1. the aqueous cleavage of the B-O bond of BF2-OSi(OH)3 (a cluster model of borosilicate glass) by water, 3 further explicit waters, in pure water, associative path: ωB97M-V/SMD//B3LYP-D4 (remark: this method missed its lab check) gas-phase ΔE_el part of the activation Gibbs energy at 25 °C 45.9 kJ mol⁻¹, continuum solvation component of the Gibbs free energy barrier at 25 °C 4.7 kJ mol⁻¹, contribution of the zero-point energy change to the free energy of activation at 25 °C -4.5 kJ mol⁻¹, thermal enthalpy contribution to the Gibbs free energy of activation at 25 °C 1.8 kJ mol⁻¹, entropy correction (-TΔS) to the Gibbs activation energy at 25 °C -4.5 kJ mol⁻¹
2. H₃PO₄ attack on a GaCl₂(H₂O)-PH₂ cluster representing GaP with Ga–P bond rupture in aqueous medium, with 3 extra explicit water molecules and 1 M etchant, route where the new group first attaches to the metal: ωB97M-V/SMD//B3LYP-D4 (remark: this method missed its lab check; the metal has fewer neighbors than in many solids, so may react far more easily than its film; the metal may hold too few waters; ωB97M-V's barriers on metals are below measured ones) gas-phase ΔE_el part of the activation Gibbs energy at 25 °C 101.9 kJ mol⁻¹, continuum solvation component of the Gibbs free energy barrier at 25 °C -46.2 kJ mol⁻¹, contribution of the zero-point energy change to the free energy of activation at 25 °C -7.2 kJ mol⁻¹, thermal enthalpy contribution to the Gibbs free energy of activation at 25 °C -1.9 kJ mol⁻¹, entropy correction (-TΔS) to the Gibbs activation energy at 25 °C 3.2 kJ mol⁻¹
3. aqueous cleavage of the Si-O bond of Si(CH3)3-OSi(OH)3 (a cluster model of a silylated oxide or low-k film) by HO2⁻ (keeping its O-O bond), plus 3 explicit H2O, etchant conc. 1 M, proceeding associatively: ωB97M-V/SMD//B3LYP-D4 (remark: this method missed its lab check) gas-phase ΔE_el part of the activation Gibbs energy at 25 °C 59.6 kJ mol⁻¹, continuum solvation component of the Gibbs free energy barrier at 25 °C 9.3 kJ mol⁻¹, contribution of the zero-point energy change to the free energy of activation at 25 °C 0.6 kJ mol⁻¹, thermal enthalpy contribution to the Gibbs free energy of activation at 25 °C -1.6 kJ mol⁻¹, entropy correction (-TΔS) to the Gibbs activation energy at 25 °C 5.8 kJ mol⁻¹
4. the aqueous cleavage of the Si-N bond of Si(NHSiH3)2F-NHSiH3 (a cluster model of silicon nitride) by OH⁻ with N(CH3)4⁺, 3 further explicit waters, etchant at 1 mol/L, its parts already together, associative path: ωB97M-V/SMD//B3LYP-D4 (remark: this method missed its lab check; ωB97M-V's Si-N barriers are far below those from measured etch rates) gas-phase ΔE_el part of the activation Gibbs energy at 25 °C 118.3 kJ mol⁻¹, continuum solvation component of the Gibbs free energy barrier at 25 °C -76.4 kJ mol⁻¹, contribution of the zero-point energy change to the free energy of activation at 25 °C -4.5 kJ mol⁻¹, thermal enthalpy contribution to the Gibbs free energy of activation at 25 °C -2.3 kJ mol⁻¹, entropy correction (-TΔS) to the Gibbs activation energy at 25 °C 2.8 kJ mol⁻¹
5. the aqueous cleavage of the Si-H bond of Si(GeH3)(SiH3)2-H (a cluster model of SiGe) by water, 3 further explicit waters, in pure water, associative path: ωB97M-V/SMD//B3LYP-D4 (remark: this method missed its lab check) gas-phase ΔE_el part of the activation Gibbs energy at 25 °C 141.3 kJ mol⁻¹, continuum solvation component of the Gibbs free energy barrier at 25 °C -34.8 kJ mol⁻¹, contribution of the zero-point energy change to the free energy of activation at 25 °C -10.6 kJ mol⁻¹, thermal enthalpy contribution to the Gibbs free energy of activation at 25 °C -1.2 kJ mol⁻¹, entropy correction (-TΔS) to the Gibbs activation energy at 25 °C 46.6 kJ mol⁻¹
6. the aqueous cleavage of the Si-O bond of Si(OSiH3)2F-OSiH3 (a cluster model of SiO2) by acid hydrolysis with H3O⁺, 3 further explicit waters, etchant at 1 mol/L, associative path: ωB97M-V/SMD//B3LYP-D4 (remark: this method missed its lab check; probably too high, as the hydronium must stay beside the bond) gas-phase ΔE_el part of the activation Gibbs energy at 25 °C 33.7 kJ mol⁻¹, continuum solvation component of the Gibbs free energy barrier at 25 °C 5.5 kJ mol⁻¹, contribution of the zero-point energy change to the free energy of activation at 25 °C 3.1 kJ mol⁻¹, thermal enthalpy contribution to the Gibbs free energy of activation at 25 °C -2.6 kJ mol⁻¹, entropy correction (-TΔS) to the Gibbs activation energy at 25 °C 63.1 kJ mol⁻¹
7. H₂O₂-induced Ge–Ge bond oxidation in a GeH(OH)₂-GeH₃ cluster modeling elemental Ge under aqueous conditions, extra explicit H2O: 3, etchant: 1 mol/L, reaction type: multistep oxidation: ωB97M-V/SMD//B3LYP-D4 (remark: this method missed its lab check; a lower path may exist; ωB97M-V's barriers for Ge and SiGe are far above those from measured etch rates) gas-phase ΔE_el part of the activation Gibbs energy at 25 °C -12.1 kJ mol⁻¹, continuum solvation component of the Gibbs free energy barrier at 25 °C 92.0 kJ mol⁻¹, contribution of the zero-point energy change to the free energy of activation at 25 °C 2.5 kJ mol⁻¹, thermal enthalpy contribution to the Gibbs free energy of activation at 25 °C -3.5 kJ mol⁻¹, entropy correction (-TΔS) to the Gibbs activation energy at 25 °C 60.5 kJ mol⁻¹
8. the aqueous cleavage of the Si-O bond of Si(OSiH3)2F-OSiH3 (a cluster model of SiO2) by F⁻ with NH4⁺, 3 further explicit waters, etchant at 1 mol/L, its parts already together, associative path: ωB97M-V/SMD//B3LYP-D4 (remark: this method missed its lab check) gas-phase ΔE_el part of the activation Gibbs energy at 25 °C 11.9 kJ mol⁻¹, continuum solvation component of the Gibbs free energy barrier at 25 °C -20.1 kJ mol⁻¹, contribution of the zero-point energy change to the free energy of activation at 25 °C 6.0 kJ mol⁻¹, thermal enthalpy contribution to the Gibbs free energy of activation at 25 °C -10.5 kJ mol⁻¹, entropy correction (-TΔS) to the Gibbs activation energy at 25 °C 83.4 kJ mol⁻¹
9. the aqueous cleavage of the Si-C bond of Si(OH)3-CH2OH (a cluster model of a low-k film, as made or after a plasma) by OH⁻, 3 further explicit waters, etchant at 1 mol/L, associative path: ωB97M-V/SMD//B3LYP-D4 (remark: this method missed its lab check) gas-phase ΔE_el part of the activation Gibbs energy at 25 °C 97.5 kJ mol⁻¹, continuum solvation component of the Gibbs free energy barrier at 25 °C 16.6 kJ mol⁻¹, contribution of the zero-point energy change to the free energy of activation at 25 °C -5.3 kJ mol⁻¹, thermal enthalpy contribution to the Gibbs free energy of activation at 25 °C -1.1 kJ mol⁻¹, entropy correction (-TΔS) to the Gibbs activation energy at 25 °C 2.6 kJ mol⁻¹
10. reaction of Si(OH)₃-OPO(OH)₂ (phosphosilicate glass model cluster) with HF in water to break the Si–O bond, plus 3 explicit H2O, etchant conc. 1 M, proceeding associatively: ωB97M-V/SMD//B3LYP-D4 (remark: this method missed its lab check) gas-phase ΔE_el part of the activation Gibbs energy at 25 °C 19.3 kJ mol⁻¹, continuum solvation component of the Gibbs free energy barrier at 25 °C 5.8 kJ mol⁻¹, contribution of the zero-point energy change to the free energy of activation at 25 °C 6.5 kJ mol⁻¹, thermal enthalpy contribution to the Gibbs free energy of activation at 25 °C -3.3 kJ mol⁻¹, entropy correction (-TΔS) to the Gibbs activation energy at 25 °C 5.9 kJ mol⁻¹
11. the aqueous cleavage of the Si-N bond of Si(NH2)3-N(SiH3)2 (a cluster model of silicon nitride) by NH2O⁻, 3 further explicit waters, etchant at 1 mol/L, associative path: ωB97M-V/SMD//B3LYP-D4 (remark: this method missed its lab check; ωB97M-V's Si-N barriers are far below those from measured etch rates) gas-phase ΔE_el part of the activation Gibbs energy at 25 °C 15.9 kJ mol⁻¹, continuum solvation component of the Gibbs free energy barrier at 25 °C 4.9 kJ mol⁻¹, contribution of the zero-point energy change to the free energy of activation at 25 °C 14.4 kJ mol⁻¹, thermal enthalpy contribution to the Gibbs free energy of activation at 25 °C -1.9 kJ mol⁻¹, entropy correction (-TΔS) to the Gibbs activation energy at 25 °C 57.6 kJ mol⁻¹
12. breaking of the Sn-O bond by aqueous F⁻ in tin silicate modeled as the cluster Sn(OH)₃-OSi(OH)₃, with 3 extra explicit water molecules and 1 M etchant, route where the new group first attaches to the metal: ωB97M-V/SMD//B3LYP-D4 (remark: this method missed its lab check; the metal has fewer neighbors than in many solids, so may react far more easily than its film; the metal may hold too few waters; ωB97M-V's barriers on metals are below measured ones; forms with a further bridge, which can be much lower, were left out) gas-phase ΔE_el part of the activation Gibbs energy at 25 °C -23.1 kJ mol⁻¹, continuum solvation component of the Gibbs free energy barrier at 25 °C 58.7 kJ mol⁻¹, contribution of the zero-point energy change to the free energy of activation at 25 °C -1.3 kJ mol⁻¹, thermal enthalpy contribution to the Gibbs free energy of activation at 25 °C -2.2 kJ mol⁻¹, entropy correction (-TΔS) to the Gibbs activation energy at 25 °C 3.6 kJ mol⁻¹
13. the aqueous cleavage of the Si-Ge bond of SiH(GeH3)(SiH3)-GeH3 (a cluster model of SiGe) by OH⁻, 3 further explicit waters, etchant at 1 mol/L, direct path with no adduct: ωB97M-V/SMD//B3LYP-D4 (remark: this method missed its lab check; ωB97M-V's barriers for Ge and SiGe are far above those from measured etch rates) gas-phase ΔE_el part of the activation Gibbs energy at 25 °C -65.1 kJ mol⁻¹, continuum solvation component of the Gibbs free energy barrier at 25 °C 69.0 kJ mol⁻¹, contribution of the zero-point energy change to the free energy of activation at 25 °C 6.4 kJ mol⁻¹, thermal enthalpy contribution to the Gibbs free energy of activation at 25 °C -1.0 kJ mol⁻¹, entropy correction (-TΔS) to the Gibbs activation energy at 25 °C 57.0 kJ mol⁻¹
14. reaction of aqueous HF₂⁻ with Si(OSiH₃)₃-H (a cluster model of the native oxide on silicon) that breaks the Si-H bond, plus 3 explicit H2O, etchant conc. 1 M, proceeding associatively: ωB97M-V/SMD//B3LYP-D4 (remark: this method missed its lab check) gas-phase ΔE_el part of the activation Gibbs energy at 25 °C -42.2 kJ mol⁻¹, continuum solvation component of the Gibbs free energy barrier at 25 °C 55.4 kJ mol⁻¹, contribution of the zero-point energy change to the free energy of activation at 25 °C 4.6 kJ mol⁻¹, thermal enthalpy contribution to the Gibbs free energy of activation at 25 °C -1.2 kJ mol⁻¹, entropy correction (-TΔS) to the Gibbs activation energy at 25 °C 61.7 kJ mol⁻¹
15. the aqueous cleavage of the In-O bond of InF2(H2O)-OIn(OH)2(H2O) (a cluster model of In2O3) by HCl, 3 further explicit waters, etchant at 1 mol/L, its parts already together, a path on which the metal first binds the new group: ωB97M-V/SMD//B3LYP-D4 (remark: this method missed its lab check; the metal has fewer neighbors than in many solids, so may react far more easily than its film; the metal may hold too few waters; ωB97M-V's barriers on metals are below measured ones; forms with a further bridge, which can be much lower, were left out) gas-phase ΔE_el part of the activation Gibbs energy at 25 °C 14.9 kJ mol⁻¹, continuum solvation component of the Gibbs free energy barrier at 25 °C 38.3 kJ mol⁻¹, contribution of the zero-point energy change to the free energy of activation at 25 °C -2.4 kJ mol⁻¹, thermal enthalpy contribution to the Gibbs free energy of activation at 25 °C -3.4 kJ mol⁻¹, entropy correction (-TΔS) to the Gibbs activation energy at 25 °C 6.0 kJ mol⁻¹
16. the aqueous cleavage of the Ge-Sn bond of Ge(OH)3-SnH3 (a cluster model of GeSn) by F⁻, 3 further explicit waters, etchant at 1 mol/L, associative path: ωB97M-V/SMD//B3LYP-D4 (remark: this method missed its lab check) gas-phase ΔE_el part of the activation Gibbs energy at 25 °C -98.6 kJ mol⁻¹, continuum solvation component of the Gibbs free energy barrier at 25 °C 140.1 kJ mol⁻¹, contribution of the zero-point energy change to the free energy of activation at 25 °C 1.3 kJ mol⁻¹, thermal enthalpy contribution to the Gibbs free energy of activation at 25 °C -7.0 kJ mol⁻¹, entropy correction (-TΔS) to the Gibbs activation energy at 25 °C 72.3 kJ mol⁻¹
17. aqueous cleavage of the Si-H bond of Si(SiH3)(NH2)(OH)-H (a cluster model of silicon with nitrogen) by F⁻, plus 3 explicit H2O, etchant conc. 1 M, proceeding associatively: ωB97M-V/SMD//B3LYP-D4 (remark: this method missed its lab check) gas-phase ΔE_el part of the activation Gibbs energy at 25 °C -52.7 kJ mol⁻¹, continuum solvation component of the Gibbs free energy barrier at 25 °C 52.8 kJ mol⁻¹, contribution of the zero-point energy change to the free energy of activation at 25 °C 13.0 kJ mol⁻¹, thermal enthalpy contribution to the Gibbs free energy of activation at 25 °C -3.2 kJ mol⁻¹, entropy correction (-TΔS) to the Gibbs activation energy at 25 °C 58.8 kJ mol⁻¹
18. acidic hydrolysis of the SiC or SiCO cluster model Si(OH)₃-CH₂SiH₃ at its Si–C bond by H₃O⁺ in the aqueous phase, 1 M etchant, +4 explicit H2O, direct reaction, no adduct formed: ωB97M-V/SMD//B3LYP-D4 (remark: this method missed its lab check; probably too high, as the hydronium must stay beside the bond) gas-phase ΔE_el part of the activation Gibbs energy at 25 °C 36.5 kJ mol⁻¹, continuum solvation component of the Gibbs free energy barrier at 25 °C 63.4 kJ mol⁻¹, contribution of the zero-point energy change to the free energy of activation at 25 °C 2.8 kJ mol⁻¹, thermal enthalpy contribution to the Gibbs free energy of activation at 25 °C -3.9 kJ mol⁻¹, entropy correction (-TΔS) to the Gibbs activation energy at 25 °C 61.9 kJ mol⁻¹
19. aqueous cleavage of the Sn-O bond of Sn(OH)3-OGa(OH)2(H2O) (a cluster model of an oxide of In, Ga, Zn or Sn, such as IGZO or ITO) by water, neat H₂O, hydrolytic route, 3 added explicit H₂O: ωB97M-V/SMD//B3LYP-D4 (remark: this method missed its lab check; the metal has fewer neighbors than in many solids, so may react far more easily than its film; the metal may hold too few waters; ωB97M-V's barriers on metals are below measured ones; forms with a further bridge, which can be much lower, were left out) gas-phase ΔE_el part of the activation Gibbs energy at 25 °C 50.0 kJ mol⁻¹, continuum solvation component of the Gibbs free energy barrier at 25 °C -2.5 kJ mol⁻¹, contribution of the zero-point energy change to the free energy of activation at 25 °C -3.1 kJ mol⁻¹, thermal enthalpy contribution to the Gibbs free energy of activation at 25 °C -1.9 kJ mol⁻¹, entropy correction (-TΔS) to the Gibbs activation energy at 25 °C 3.2 kJ mol⁻¹
20. splitting of Ga(OH)₂(H₂O)-NHGa(OH)₂(H₂O) (model cluster for GaN) at its Ga–N bond by aqueous HF with two etchant molecules taking part, 3 additional explicit water molecules, 1 M preassociated etchant, incoming ligand binds to the metal first: ωB97M-V/SMD//B3LYP-D4 (remark: this method missed its lab check; rough, as its top isn't a saddle; the metal has fewer neighbors than in many solids, so may react far more easily than its film; the metal may hold too few waters; ωB97M-V's barriers on metals are below measured ones; forms with a further bridge, which can be much lower, were left out) gas-phase ΔE_el part of the activation Gibbs energy at 25 °C 111.4 kJ mol⁻¹, continuum solvation component of the Gibbs free energy barrier at 25 °C -22.5 kJ mol⁻¹, contribution of the zero-point energy change to the free energy of activation at 25 °C -14.8 kJ mol⁻¹, thermal enthalpy contribution to the Gibbs free energy of activation at 25 °C 2.0 kJ mol⁻¹, entropy correction (-TΔS) to the Gibbs activation energy at 25 °C -6.2 kJ mol⁻¹
21. Si-N bond breaking by H2O (aqueous, Si3N4 cluster model Si(NH₂)₂F-N(SiH₃)₂), associative reaction in pure water with 3 more waters included explicitly: ωB97M-V/SMD//B3LYP-D4 (remark: this method missed its lab check; probably overstates the barrier, as another protonated group would leave first; ωB97M-V's Si-N barriers are far below those from measured etch rates) gas-phase ΔE_el part of the activation Gibbs energy at 25 °C 83.0 kJ mol⁻¹, continuum solvation component of the Gibbs free energy barrier at 25 °C -2.1 kJ mol⁻¹, contribution of the zero-point energy change to the free energy of activation at 25 °C -12.0 kJ mol⁻¹, thermal enthalpy contribution to the Gibbs free energy of activation at 25 °C -3.6 kJ mol⁻¹, entropy correction (-TΔS) to the Gibbs activation energy at 25 °C 7.6 kJ mol⁻¹
22. aqueous etching reaction in which HF acts with HCl to split the Si–N bond of Si(OH)₃-NHSiH₃ (a model cluster for Si3N4), 3 extra explicit H2O, [preassociated etchant] = 1 M, associative mechanism: ωB97M-V/SMD//B3LYP-D4 (remark: this method missed its lab check; ωB97M-V's Si-N barriers are far below those from measured etch rates) gas-phase ΔE_el part of the activation Gibbs energy at 25 °C -82.3 kJ mol⁻¹, continuum solvation component of the Gibbs free energy barrier at 25 °C 29.0 kJ mol⁻¹, contribution of the zero-point energy change to the free energy of activation at 25 °C 17.9 kJ mol⁻¹, thermal enthalpy contribution to the Gibbs free energy of activation at 25 °C -1.8 kJ mol⁻¹, entropy correction (-TΔS) to the Gibbs activation energy at 25 °C 58.3 kJ mol⁻¹
23. wet-etch step in which aqueous H₃PO₄ breaks the Si-O bond of the arsenic-doped oxide model SiF₃-OAs(OH)₂, plus 3 explicit H2O, etchant conc. 1 M, proceeding associatively: ωB97M-V/SMD//B3LYP-D4 (remark: this method missed its lab check) gas-phase ΔE_el part of the activation Gibbs energy at 25 °C -2.4 kJ mol⁻¹, continuum solvation component of the Gibbs free energy barrier at 25 °C -30.1 kJ mol⁻¹, contribution of the zero-point energy change to the free energy of activation at 25 °C 12.5 kJ mol⁻¹, thermal enthalpy contribution to the Gibbs free energy of activation at 25 °C -6.6 kJ mol⁻¹, entropy correction (-TΔS) to the Gibbs activation energy at 25 °C 71.8 kJ mol⁻¹
24. HF/H₃PO₄-induced Si–O scission in Si(OSiH₃)F₂-OSiH₃ (a cluster mimicking SiO₂) in aqueous medium, 3 extra explicit H2O, [preassociated etchant] = 1 M, associative mechanism: ωB97M-V/SMD//B3LYP-D4 (remark: this method missed its lab check) gas-phase ΔE_el part of the activation Gibbs energy at 25 °C -33.1 kJ mol⁻¹, continuum solvation component of the Gibbs free energy barrier at 25 °C 9.8 kJ mol⁻¹, contribution of the zero-point energy change to the free energy of activation at 25 °C 13.6 kJ mol⁻¹, thermal enthalpy contribution to the Gibbs free energy of activation at 25 °C -3.3 kJ mol⁻¹, entropy correction (-TΔS) to the Gibbs activation energy at 25 °C 66.3 kJ mol⁻¹